Computed values

HSE06 run on alpha-quartz SiO₂ in P3₂21, no. 154, Y substituting for Si, charge 0, spin 1/2, about C1 symmetry finished: total spin population on the O atoms = 1.01 electrons, total spin population on the Si atoms = 0.00 electrons, total spin population on the Y atoms = -0.01 electrons
PBEsol on HSE06 geometries run on wurtzite ZnO in P63mc, P on O's site, charge 0, spin 1/2, about C1 symmetry finished: total spin population on the O atoms = 0.33 electrons, total spin population on the P atoms = 0.45 electrons, total spin population on the Zn atoms = 0.22 electrons